* amorphous InGaO_x (In/Ga = 1/1), In atom (bonded to 6 O at 2.07 to 2.59 Å), non-defective cell, melt-quench realization 2: LAK on r2SCAN geometries (remark: such values missed their lab check, which had only other elements; a learned potential made the glass) quadrupole coupling C_Q of ¹¹⁵In -241 MHz